First-principles data

compound	theory	remark	result
I4_1/amd YSi2(101) contact to R-3m Bi2GeTe4(0001)	r2SCAN+rVV10 with HSE06 band edges	this method failed a lab check: a barrier's change between two metals on one substrate	E_F − E_v at the interface 0.689 eV
I4/mcm Zr2Ni(110) contact to P-3m1 ZrSe2(0001)	r2SCAN+rVV10 with HSE06 band edges	this method failed a lab check: a barrier's change between two metals on one substrate	E_c − E_F at the interface 0.153 eV; E_F − E_v at the interface 0.693 eV
interface of In0.3125Al0.3125Ga0.375As0.5Sb0.5 with InAlAs (In fraction 0.875) on a (110) InP substrate	HSE06 + SOC	-	conduction-band offset (In0.875Al0.125As minus In0.3125Al0.3125Ga0.375As0.5Sb0.5) -0.614 eV; valence-band offset (In0.3125Al0.3125Ga0.375As0.5Sb0.5 minus In0.875Al0.125As) 0.298 eV; calculated band gap E_g of In0.3125Al0.3125Ga0.375As0.5Sb0.5 0.941 eV; calculated band gap E_g of In0.875Al0.125As 0.625 eV
PbI2 on PtO2	r2SCAN+rVV10	-	E_bind 11.5 meV/Å²; interlayer distance d 3.17 Å; interfacial dipole shift -0.151 eV
Cmce Bi2TeO6(010)/Fm-3m SrO(100) junction	r2SCAN+rVV10 with HSE06 band edges	-	valence-band offset (Bi2TeO6 minus SrO) 0.216 eV; conduction-band offset (Bi2TeO6 minus SrO) -1.59 eV
1L-InOCl/1L-SnSe2	HSE06 with r2SCAN's spin-orbit shift	-	calculated band gap E_g of SnSe2 1.45 eV; calculated band gap E_g of InOCl 4.25 eV
F-43m ZnS(110)/C2/c Y2SiO5(20-1) junction	r2SCAN+rVV10 with HSE06 band edges	-	valence-band offset (ZnS minus Y2SiO5) 1.77 eV; conduction-band offset (ZnS minus Y2SiO5) -1.39 eV
F-43m ScPtSb(110)/P6_3/mmc BN(0001) junction	r2SCAN+rVV10	-	work per unit area to separate the interface into two free surfaces 0.358 J m⁻²; shortest interatomic distance across the interface 3.51 Å; interface dipole (ID) 0.545 eV